crystal, case, theory, remark, ω_harm (intensity-weighted mean) [1/cm], anharmonic vibrational frequency in the Morse approximation [1/cm], harmonic frequency of the deuterated isotopologue (D replacing H) [1/cm]
fully dehydroxylated α-quartz SiO2(0001) (siloxane-terminated), "band of the antisymmetric C-H stretch of CH3 bonded to N (the lower in wavenumber of 2 such; 2 modes per cell) at the reacting site after the step SiMe3(NMe2) → SiMe3* + NMe2*, 1.4 nm² per periodic cell", r2SCAN+rVV10, such values missed their lab check in r2SCAN+rVV10; the product may have lower forms, 3025, 2900, 2239